thermal ALD of CuAl2 on Al-terminated θ-CuAl2(001) from Cu(hfac)(cod), then Al(CH3CH(CH2)CH3)3, doses: 10 Pa for 2 s then 100 Pa for 10 s, with 5 s purges, cod: 1,5-cyclooctadiene, hfac: hexafluoroacetylacetonate / a mean-field microkinetic model on optB88-vdW//rev-vdW-DF2 (worse than guessing on published processes) (remark: this model missed its lab check; the precursor already loosens a ligand as it lands; the model has no sink for the precursor's carbon, so any that stays limits growth; saturation is unsure, as dense layers rebuild the surface; the cycles deposit an excess of the co-reactant's metal, with solid C favoured; the co-reactant alone keeps depositing its own metal) / net Al growth per cycle (400 °C): 7.4 atoms/nm² / net Cu growth per cycle (400 °C): 0.00 atoms/nm²
thermal ALD of CuAl on Al/Cu-terminated η2-CuAl(001) (axes b < c < a) from Cu(P(CH3)3)Cp, then Al(N(CH3)2)3, then H2, doses: 10 Pa for 2 s then 100 Pa for 10 s then 100 Pa for 10 s, with 5 s purges / a mean-field microkinetic model on rev-vdW-DF2 (worse than guessing on published processes) (remark: this model missed its lab check; the precursor already loosens a ligand as it lands; the model has no sink for the precursor's carbon, so any that stays limits growth; by-products leave only because the model's crowding weakens their binding; self-limited growth, off the film's composition) / net Al growth per cycle (100 °C): 0.41 atoms/nm² / net Cu growth per cycle (100 °C): 5.2 atoms/nm²